Calculated properties

formula	method	shortest ruthenium-ruthenium bond from adsorbate to surface [Å]	nearest-neighbour Ru_ads–Al_surf distance [Å]	nearest-neighbour C_ads–Ru_surf distance [Å]	nearest-neighbour H_ads–Ru_surf distance [Å]	nearest-neighbour N_ads–Al_surf distance [Å]	nearest-neighbour N_ads–Ru_surf distance [Å]
Ru(CH₃NC(CH₃)NCH₂) bound to the mixed Al–Ru termination of RuAl(110)	rev-vdW-DF2	2.29	2.49	2.17	1.80	2.08	2.30